DFT results

[PBE] AlBiO3 (Pmm2), at 3 GPa: theoretical electronic band gap = 0.0 eV